intermetallic Ni2Al5 [C2/c] | DFT-r2SCAN | imaginary part of the dielectric constant due to interband transitions at 3 eV: 19 | imaginary part of the dielectric constant due to interband transitions at 5 eV: 8.4
LaMgPt2Ga2 [P-3m1] | DFT-r2SCAN | imaginary part of the dielectric constant due to interband transitions at 0.5 eV: 62 | imaginary part of the dielectric constant due to interband transitions at 0.75 eV: 32 | imaginary part of the dielectric constant due to interband transitions at 1 eV: 28 | imaginary part of the dielectric constant due to interband transitions at 1.25 eV: 17 | imaginary part of the dielectric constant due to interband transitions at 1.5 eV: 15 | imaginary part of the dielectric constant due to interband transitions at 2 eV: 10
intermetallic Mo2Ni5Ir2 [P-1] | DFT-r2SCAN | imaginary part of the dielectric constant due to interband transitions at 3 eV: 26 | imaginary part of the dielectric constant due to interband transitions at 5 eV: 7.8
intermetallic Ag2Au4Sn3 [C2/m] | DFT-r2SCAN | imaginary part of the dielectric constant due to interband transitions at 0.5 eV: 36 | imaginary part of the dielectric constant due to interband transitions at 0.75 eV: 58 | imaginary part of the dielectric constant due to interband transitions at 1 eV: 58 | imaginary part of the dielectric constant due to interband transitions at 1.25 eV: 37 | imaginary part of the dielectric constant due to interband transitions at 1.5 eV: 25 | imaginary part of the dielectric constant due to interband transitions at 2 eV: 17
intermetallic Ca2PdIn6 [P-3m1] | DFT-r2SCAN | imaginary part of the dielectric constant due to interband transitions at 3 eV: 12 | imaginary part of the dielectric constant due to interband transitions at 5 eV: 4.7
Hf2AsPS2 [Imm2] | DFT-r2SCAN | imaginary part of the dielectric constant due to interband transitions at 0.5 eV: 20 | imaginary part of the dielectric constant due to interband transitions at 0.75 eV: 9.1 | imaginary part of the dielectric constant due to interband transitions at 1 eV: 7.4 | imaginary part of the dielectric constant due to interband transitions at 1.25 eV: 6.4 | imaginary part of the dielectric constant due to interband transitions at 1.5 eV: 5.7 | imaginary part of the dielectric constant due to interband transitions at 2 eV: 7.0
Au8Ge2Bi [C2/m] | DFT-r2SCAN | imaginary part of the dielectric constant due to interband transitions at 3 eV: 10 | imaginary part of the dielectric constant due to interband transitions at 5 eV: 5.8
intermetallic CaLaCu [Cmcm] | DFT-r2SCAN | imaginary part of the dielectric constant due to interband transitions at 0.5 eV: 64 | imaginary part of the dielectric constant due to interband transitions at 0.75 eV: 43 | imaginary part of the dielectric constant due to interband transitions at 1 eV: 36 | imaginary part of the dielectric constant due to interband transitions at 1.25 eV: 30 | imaginary part of the dielectric constant due to interband transitions at 1.5 eV: 17 | imaginary part of the dielectric constant due to interband transitions at 2 eV: 8.9
intermetallic Mg2Pt2Al [Immm] | DFT-r2SCAN | imaginary part of the dielectric constant due to interband transitions at 0.5 eV: 43 | imaginary part of the dielectric constant due to interband transitions at 0.75 eV: 23 | imaginary part of the dielectric constant due to interband transitions at 1 eV: 17 | imaginary part of the dielectric constant due to interband transitions at 1.25 eV: 7.7 | imaginary part of the dielectric constant due to interband transitions at 1.5 eV: 5.0 | imaginary part of the dielectric constant due to interband transitions at 2 eV: 4.2
intermetallic LaPd3Ga [Imma] | DFT-r2SCAN | imaginary part of the dielectric constant due to interband transitions at 3 eV: 12 | imaginary part of the dielectric constant due to interband transitions at 5 eV: 5.7
barium tin antimonide (BaSn2Sb2) [I4/mmm] | r²SCAN+rVV10 | imaginary part of the dielectric constant due to interband transitions at 0.5 eV: 19 | imaginary part of the dielectric constant due to interband transitions at 0.75 eV: 36 | imaginary part of the dielectric constant due to interband transitions at 1 eV: 20 | imaginary part of the dielectric constant due to interband transitions at 1.25 eV: 13 | imaginary part of the dielectric constant due to interband transitions at 1.5 eV: 15 | imaginary part of the dielectric constant due to interband transitions at 2 eV: 20
LaRh2B2 [I4/mmm] | DFT-r2SCAN | imaginary part of the dielectric constant due to interband transitions at 3 eV: 13 | imaginary part of the dielectric constant due to interband transitions at 5 eV: 8.7
iron cobalt silicide (Fe3Co3Si2) [Pmmm] | DFT-r2SCAN | imaginary part of the dielectric constant due to interband transitions at 3 eV: 16 | imaginary part of the dielectric constant due to interband transitions at 5 eV: 7.8
Y2NiIr [Amm2] | DFT-r2SCAN | imaginary part of the dielectric constant due to interband transitions at 0.5 eV: 25 | imaginary part of the dielectric constant due to interband transitions at 0.75 eV: 21 | imaginary part of the dielectric constant due to interband transitions at 1 eV: 30 | imaginary part of the dielectric constant due to interband transitions at 1.25 eV: 33 | imaginary part of the dielectric constant due to interband transitions at 1.5 eV: 30 | imaginary part of the dielectric constant due to interband transitions at 2 eV: 25
palladium gallium arsenide (Pd8GaAs2) [Immm] | DFT-r2SCAN | imaginary part of the dielectric constant due to interband transitions at 3 eV: 12 | imaginary part of the dielectric constant due to interband transitions at 5 eV: 6.6
titanium manganese silicide (Ti2MnSi2) [Immm] | DFT-r2SCAN | imaginary part of the dielectric constant due to interband transitions at 0.5 eV: 62 | imaginary part of the dielectric constant due to interband transitions at 0.75 eV: 54 | imaginary part of the dielectric constant due to interband transitions at 1 eV: 44 | imaginary part of the dielectric constant due to interband transitions at 1.25 eV: 32 | imaginary part of the dielectric constant due to interband transitions at 1.5 eV: 24 | imaginary part of the dielectric constant due to interband transitions at 2 eV: 17
BaMnAsO6 [P312] | r²SCAN+U | imaginary part of the dielectric constant due to interband transitions at 0.5 eV: 14 | imaginary part of the dielectric constant due to interband transitions at 0.75 eV: 7.4 | imaginary part of the dielectric constant due to interband transitions at 1 eV: 4.6 | imaginary part of the dielectric constant due to interband transitions at 1.25 eV: 4.7 | imaginary part of the dielectric constant due to interband transitions at 1.5 eV: 1.1 | imaginary part of the dielectric constant due to interband transitions at 2 eV: 0.18
intermetallic Ti8FeZn3 [P4/mmm] | DFT-r2SCAN | imaginary part of the dielectric constant due to interband transitions at 0.5 eV: 35 | imaginary part of the dielectric constant due to interband transitions at 0.75 eV: 27 | imaginary part of the dielectric constant due to interband transitions at 1 eV: 31 | imaginary part of the dielectric constant due to interband transitions at 1.25 eV: 26 | imaginary part of the dielectric constant due to interband transitions at 1.5 eV: 30 | imaginary part of the dielectric constant due to interband transitions at 2 eV: 29
intermetallic BaAg2Ga [R-3m] | DFT-r2SCAN | imaginary part of the dielectric constant due to interband transitions at 3 eV: 5.1 | imaginary part of the dielectric constant due to interband transitions at 5 eV: 3.8
sodium copper antimonide (NaCu4Sb2) [R-3m] | DFT-r2SCAN | imaginary part of the dielectric constant due to interband transitions at 3 eV: 12 | imaginary part of the dielectric constant due to interband transitions at 5 eV: 7.3
intermetallic Fe2RhCu [Cmmm] | DFT-r2SCAN | imaginary part of the dielectric constant due to interband transitions at 3 eV: 15 | imaginary part of the dielectric constant due to interband transitions at 5 eV: 7.0
lanthanum cobalt copper nitride (La2CoCuN) [P4/mmm] | DFT-r2SCAN | imaginary part of the dielectric constant due to interband transitions at 0.5 eV: 31 | imaginary part of the dielectric constant due to interband transitions at 0.75 eV: 28 | imaginary part of the dielectric constant due to interband transitions at 1 eV: 27 | imaginary part of the dielectric constant due to interband transitions at 1.25 eV: 28 | imaginary part of the dielectric constant due to interband transitions at 1.5 eV: 20 | imaginary part of the dielectric constant due to interband transitions at 2 eV: 17
intermetallic ZrRh [Pm-3m] | DFT-r2SCAN | imaginary part of the dielectric constant due to interband transitions at 3 eV: 11 | imaginary part of the dielectric constant due to interband transitions at 5 eV: 12
intermetallic HfCu4Sn [F-43m] | DFT-r2SCAN | imaginary part of the dielectric constant due to interband transitions at 0.5 eV: 58 | imaginary part of the dielectric constant due to interband transitions at 0.75 eV: 66 | imaginary part of the dielectric constant due to interband transitions at 1 eV: 48 | imaginary part of the dielectric constant due to interband transitions at 1.25 eV: 36 | imaginary part of the dielectric constant due to interband transitions at 1.5 eV: 51 | imaginary part of the dielectric constant due to interband transitions at 2 eV: 28
intermetallic Ca3Mg5 [Cmmm] | DFT-r2SCAN | imaginary part of the dielectric constant due to interband transitions at 0.5 eV: 87 | imaginary part of the dielectric constant due to interband transitions at 0.75 eV: 27 | imaginary part of the dielectric constant due to interband transitions at 1 eV: 19 | imaginary part of the dielectric constant due to interband transitions at 1.25 eV: 11 | imaginary part of the dielectric constant due to interband transitions at 1.5 eV: 11 | imaginary part of the dielectric constant due to interband transitions at 2 eV: 9.1
SrAu8Bi3 [R3m] | DFT-r2SCAN | imaginary part of the dielectric constant due to interband transitions at 0.5 eV: 63 | imaginary part of the dielectric constant due to interband transitions at 0.75 eV: 47 | imaginary part of the dielectric constant due to interband transitions at 1 eV: 36 | imaginary part of the dielectric constant due to interband transitions at 1.25 eV: 35 | imaginary part of the dielectric constant due to interband transitions at 1.5 eV: 30 | imaginary part of the dielectric constant due to interband transitions at 2 eV: 27
intermetallic Pd8AuGa2 [Immm] | DFT-r2SCAN | imaginary part of the dielectric constant due to interband transitions at 0.5 eV: 83 | imaginary part of the dielectric constant due to interband transitions at 0.75 eV: 65 | imaginary part of the dielectric constant due to interband transitions at 1 eV: 45 | imaginary part of the dielectric constant due to interband transitions at 1.25 eV: 34 | imaginary part of the dielectric constant due to interband transitions at 1.5 eV: 29 | imaginary part of the dielectric constant due to interband transitions at 2 eV: 20
Bi2Cu2InO4S2 [I4/mmm] | r²SCAN+rVV10 | imaginary part of the dielectric constant due to interband transitions at 3 eV: 0.94 | imaginary part of the dielectric constant due to interband transitions at 5 eV: 7.1
intermetallic MnCo5Ga4 [P4/mmm] | DFT-r2SCAN | imaginary part of the dielectric constant due to interband transitions at 3 eV: 14 | imaginary part of the dielectric constant due to interband transitions at 5 eV: 10
intermetallic Ta3W [Pm-3n] | DFT-r2SCAN | imaginary part of the dielectric constant due to interband transitions at 0.5 eV: 120 | imaginary part of the dielectric constant due to interband transitions at 0.75 eV: 51 | imaginary part of the dielectric constant due to interband transitions at 1 eV: 47 | imaginary part of the dielectric constant due to interband transitions at 1.25 eV: 44 | imaginary part of the dielectric constant due to interband transitions at 1.5 eV: 36 | imaginary part of the dielectric constant due to interband transitions at 2 eV: 26
intermetallic Cu2Ag7 [I4/mmm] | DFT-r2SCAN | imaginary part of the dielectric constant due to interband transitions at 0.5 eV: 21 | imaginary part of the dielectric constant due to interband transitions at 0.75 eV: 10 | imaginary part of the dielectric constant due to interband transitions at 1 eV: 3.0 | imaginary part of the dielectric constant due to interband transitions at 1.25 eV: 1.4 | imaginary part of the dielectric constant due to interband transitions at 1.5 eV: 0.74 | imaginary part of the dielectric constant due to interband transitions at 2 eV: 0.66
strontium silver gallium germanide (Sr2Ag4Ga3Ge) [P-4m2] | DFT-r2SCAN | imaginary part of the dielectric constant due to interband transitions at 3 eV: 4.5 | imaginary part of the dielectric constant due to interband transitions at 5 eV: 4.9